Simulation summary

Crystal & Space group & System & Functional & Mean radial displacement of the defect's first coordination shell (positive outward) [Å] & Maximum host-atom displacement [Å] \\
\hline
Ti5Rh3 & Im-3m & neutral Rh-on-Ti antisite (next to 8 Ti), 32-atom cell & r2SCAN & -0.011 & 0.028 \\
Cu$_{2}$CaSb$_{2}$O$_{4}$Se$_{2}$ & I4/mmm & point defect $\mathrm{Cu_{Sb}}^{0}$, 44-atom cell & r2SCAN+D3(BJ) & -0.021 & 0.024 \\
CuAsSe & Pnma & point defect $\mathrm{V_{Cu}}^{0}$, 24-atom cell & r2SCAN & -0.085 & 0.127 \\
Zr3Se2Te4 & P-3m1 & neutral Zr vacancy (next to 6 Se), 36-atom cell & r2SCAN+D3(BJ) & 0.034 & 0.128 \\
Zn$_{5}$Co$_{2}$La & Immm & point defect $\mathrm{V_{La}}^{0}$, 32-atom cell & r2SCAN & 0.032 & 0.163 \\
IrNiCuS$_{4}$ & Imma & point defect $\mathrm{Ni_{Ir}}^{0}$, 28-atom cell & PBEsol & -0.066 & 0.085 \\
ordered TiPdAuIn$_{0.5}$Al$_{0.5}$ & P-4m2 & point defect $\mathrm{Au_{Ti}}^{0}$ (8-fold site), 32-atom cell & r2SCAN & 0.127 & 0.155 \\
Cu$_{2}$Ru$_{3}$TaTi$_{4}$ & Cm & point defect $\mathrm{Ti_{Ru}}^{0}$ (next to 3 Ta and 5 Ti), 30-atom cell & r2SCAN & 0.020 & 0.080 \\